DFT results

- amorphous Al2O3 with 7.2×10¹⁴ OH/cm², reaction Mo(CO)6 → Mo(CO)5* + CO at a full inhibitor layer of trichloro(propyl)silane (bound by Si(nPr)Cl3 + H* → SiC3H7Cl2* + HCl; 2.7 per nm²), 1.11 nm² surface unit cell, gas-phase pressure of 10 Pa: transition-state theory on rev-vdW-DF2//r2SCAN+rVV10 (remark: not checked against measurements; a higher saddle may lie on the way; one patch of a glass that a learned potential made; the slab has a lower form; with estimated vibrations) log10 of net reaction events per site per second at 150 °C, disregarding competing reactions -36.6, log10 of net reaction events per site per second at 250 °C, disregarding competing reactions -29.6, log10 of net reaction events per site per second at 350 °C, disregarding competing reactions -24.9
- step in which adsorbed H2O and adsorbed I react to give adsorbed HI and adsorbed OH on Co/Si-terminated CoSi(100): rev-vdW-DF2 (remark: not checked against measurements) energy of reaction with all species adsorbed separately 0.64 eV
- amorphous In-Ga-Zn-O (In:Ga:Zn = 1:1:2), H atom (of a hydroxyl; nearest O at 0.990 and 1.81 Å; its O has Ga at 1.85 Å (which has 4 O), In at 2.16 Å (5 O)) at interstitial H (charge +1; as a hydroxyl; nearest metals Ga at 2.4 Å, Ga at 2.6 Å, In at 2.8 Å, Zn at 3.1 Å and In at 3.3 Å): r2SCAN meta-GGA (remark: such values missed their lab check, which had only other elements; a learned potential made the glass) ²H C_Q 0.219 MHz, asymmetry η_Q of the quadrupole coupling tensor 0.09
- bare Ru(0001) surface, (cyclopentadienyl)tris(dimethylamido)hafnium adsorbed on a full inhibitor layer of butylphosphonic acid (bound by BuPO3H2 → PC4H10O3* + ½ H2; 5.7 per nm²), less one molecule per cell,, supercell area of 1.57 nm²: transition-state theory on r2SCAN+rVV10 (remark: not checked against measurements; the reference layer relaxed to a lower form; with estimated vibrations) base-10 logarithm of the rate constant for desorption of the intact molecule in s⁻¹ at 150 °C 12.9
- Cu2O(100) with 5.6 bridging OH per nm² (a model of copper's native oxide), reaction Hf(NMe2)4 → Hf(NMe2)3* + NMe2* (Hf(NMe2)4 = tetrakis(dimethylamido)hafnium) at a full inhibitor layer of acetylacetone (enol) (bound by Hacac + OH* → C5H7O2* + H2O; 2.8 per nm²), 1.43 nm² cell, gas at 10 Pa: transition-state theory on optB88-vdW//r2SCAN+rVV10 (remark: not checked against measurements; a higher saddle may lie on the way; an unconfirmed saddle; with estimated vibrations) lg(k/s⁻¹) for the reaction starting from the adsorbed state, 250 °C -20.7
- Te4Zr5 (I4/m), at the r2SCAN equilibrium geometry: HSE06 hybrid DFT Fermi velocity averaged over the Fermi surface 3.62 ×10⁵ m/s
- amorphous In-Ga-Zn oxide (In:Ga:Zn = 2:1:1), Zn atom (bonded to 4 O at 1.87 to 2.04 Å), defect-free, quenched sample 6: r2SCAN with semicore states (remark: such values missed their lab check; a learned potential made the glass; the sign means little, as η is near 1) ⁶⁷Zn NMR quadrupolar coupling parameter C_Q 18.5 MHz
- amorphous SiO2 with 4.1×10¹⁴ OH/cm², reaction O-[C5H13O2Si]* + Hf(MeCp)2Me(OMe) → O-Hf(MeCp)2(OMe)* + [C5H13O2Si]Me (Hf(MeCp)2Me(OMe) = methoxo(methyl)bis(methylcyclopentadienyl)hafnium) at a full inhibitor layer of trimethoxy(propyl)silane (bound by Si(nPr)(OMe)3 + H* → SiC5H13O2* + CH4O; 2.8 per nm²), less one molecule per cell,, 1.45 nm² surface unit cell, gas-phase pressure of 10 Pa: transition-state theory on rev-vdW-DF2//r2SCAN+rVV10 (remark: not checked against measurements; a spectator ligand has slipped on or left its metal; an unconfirmed saddle; one patch of a glass that a learned potential made; the separated products may be too high; the slab has a lower form; with estimated vibrations) log10 of net reaction events per site per second at 150 °C, disregarding competing reactions -23.7, log10 of net reaction events per site per second at 250 °C, disregarding competing reactions -19.8, log10 of net reaction events per site per second at 350 °C, disregarding competing reactions -17.1